First-principles data

compound; case; theory; remark; transition level above the valence band top at a hydrostatic volume change of -1.5% (+2/0) [eV]; transition level above the valence band top at a hydrostatic volume change of +1.5% (+2/0) [eV]; transition level above the valence band top at -2% biaxial strain in the (001) plane (+2/0) [eV]; transition level above the valence band top at +2% biaxial strain in the (001) plane (+2/0) [eV]; transition level above the valence band top at -1% strain under uniaxial stress along [100] in the most favourable orientation (+2/0) [eV]; transition level above the valence band top at +1% strain under uniaxial stress along [100] in the most favourable orientation (+2/0) [eV]
alpha-aluminium oxide; pair made of hydrogen at an interstitial site and hafnium on the aluminum site, lowest formation energy configuration for each q; DFT-HSE06; "the pair may not be bound; not checked against measurements"; 4.234; 4.326; 4.357; 4.004; 4.312; 4.241